Calculated properties

[r2SCAN+rVV10] clean RuAl(110) surface, C atom (in CO; bonded to O, and to 2 Ru and Al of the surface) of reacted Mo(CO)6 (split into C5MoO5 (on Al and Ru) and CO (on Al and Ru)), surface coverage 1.00 nm⁻² (remark: other products may be lower): d_C-O = 1.18 Å, distance from C to the nearest surface Ru atom = 1.97 Å, max. C-Ru bond length (adsorbate-substrate) = 2.13 Å, C–Al(surf) bond length = 2.31 Å, vertical position with respect to the top non-H surface atom prior to adsorption = 1.5 Å
[HSE06+rVV10 on r2SCAN+rVV10 geometries] one Mo atom on free-standing single-layer h-BN from which one hexagonal ring of six atoms is removed (remark: the same calculation in r2SCAN+rVV10 missed its lab check): binding energy at the global-minimum site with respect to the free atom, positive if bound = 5.56 eV, lowest-energy-site energy with respect to an adatom on the pristine monolayer = -5.33 eV
[rev-vdW-DF2//r2SCAN+rVV10] amorphous Al2O3 with 7.2×10¹⁴ OH/cm², MoO2Cl2 adsorbed on a full inhibitor layer of methanesulfonic acid (bound by MeSO3H + OH* → CH3SO3* + H2O; 3.6 per nm²), less one molecule per cell,, surface cell area 1.11 nm² (remark: not checked against measurements; includes a rearrangement of the surface; one patch of a glass that a learned potential made; the slab has a lower form): energy change on adsorption of the intact molecule (negative if bound) = -1.04 eV
[r²SCAN] antipolar orthorhombic (Pbca) ZrO2 with Ge on 6.25% of the cation sites, clamped to the polar phase's (001) plane at +1% biaxial strain, in its own lowest orientation, one quasi-random Zr30Ge2O64 cell (remark: not checked against measurements): shortest pseudocubic lattice parameter = 4.977 Å, length of the middle pseudocubic axis = 5.104 Å, longest pseudocubic axis = 5.372 Å
[r2SCAN with semicore states] a-InGaZnO4 obtained at a quenching rate of 270 K ps⁻¹, In atom (bonded to 6 O at 2.07 to 2.42 Å), quenched, defect-free, sample ID 7 (remark: such values missed their lab check, which had only other elements; a learned potential made the glass): ¹¹⁵In quadrupolar coupling constant C_Q = -278 MHz
[DD-RSH-CAM] MgAl2O4 spinel, point defect Hf_Al (remark: spin-orbit coupling matters here, and is left out; less sure for a partly filled d or f shell; a lower state may be missing; the host's gap may be too wide; this method missed its lab check): E(0/+) - E_VBM = 7.76 eV, E_CBM - E(0/+) = 1.47 eV, E(-/0) - E_VBM = 8.46 eV, E_CBM - E(-/0) = 0.78 eV
[ωB97M-V//ωB97X-D3(BJ)] gaseous Te(NHMe)2, name: bis(methylamido)tellurium: Te 5p character of the excess-electron orbital in the relaxed anion = 50 %, N 2p character of the excess-electron orbital in the relaxed anion = 37 %, RMS radius of the excess-electron orbital in the relaxed anion = 2.1 Å
[HSE06 ΔSCF on r2SCAN geometries] wurtzite ZnO in P63mc, Cu on Zn's site next to a vacancy of O, charge -1, atom: O with 3 Zn at 1.95 Å and 1 Cu at 2.16 Å, 2.2 Å from the defect (remark: such values missed their lab check): O 1s core-level binding energy shift from the defect-free crystal = -0.99 eV
[r²SCAN] Au in Fm-3m, Os on Au's site at the intrinsic stacking fault on (111): μ(Os) at the nearest site to the fault plane = 1.09 μ_B, magnetic moment of the osmium atom at a site remote from the fault plane = 1.11 μ_B
[r2SCAN+rVV10] hydrogenated amorphous carbon (a-C:H) with 36% H (modelled as C96H54), one HCl molecule (remark: not checked against measurements; the glass is a bond-switching model; for the intact gas, which may also react with the glass; in some cells a lower path may be missing): gas permeation barrier, taken as the maximum insertion energy along the easiest path through the glass with respect to the free gas (median of 5 supercells) = 2.20 eV, activation energy for permeation with ZPE correction (peak of the most favourable route through the glass, measured from the free gas, median across 5 cells) = 2.27 eV, overall diffusion barrier along the optimal minimum-energy path (MEP) through the glass, referenced to the lowest-energy site (5-cell median) = 2.46 eV, migration energy Em including zero-point energy (highest point of the easiest path across the glass, relative to the most stable site, 5-cell median) = 2.49 eV
[B2GP-PLYP-D3(BJ)//ωB97X-D3(BJ)] dissociative electron attachment to gas-phase HfF2(OH)2 producing HfF2(OH)⁻ and OH (remark: not checked against measurements): thermodynamic threshold energy at 0 K = 4.81 eV
[r2SCAN+rVV10] isolated slab of 6 cation layers cut parallel to the (001) plane of β-Ga2O3 (space group C2/m), planes indexed in a 12.2 × 3.0 × 5.8 Å lattice, (2×1) surface mesh, loading of 2 HCl/37 Å² on each face (remark: the same calculation in HSE06 missed its lab check; sensitive to the arrangement of H; the k-mesh can miss a band edge): IP (bulk VBM, average of both sides) = 8.11 eV